r2SCAN on HSE06 geometries predicts that a Mg–vacancy defect pair (MgZr–VO) in monoclinic ZrO₂ [P2₁/c, No. 14] (charge -1, spin 1/2, on the O site with 3 Zr at a mean 2.09 Å, about C1 symmetry, nucleus: Zr with 6 O at 2.05 to 2.26 Å, 3.43 Å from the atom with the most spin) (remark: not checked against measurements) has a quadrupolar coupling constant of ⁹¹Zr of -44.7 MHz.